First-principles data

In experiments on GaPO4 (trigonal, P3121), the density is 3.567 g/cm³. We ran DFT (r2SCAN) on gallium orthophosphate [#62] and found that its mass density is 4.24 g/cm³, its energy relative to the most stable decomposition products is 43 meV atom⁻¹ and its cohesive energy E_c is 5.20 eV/atom.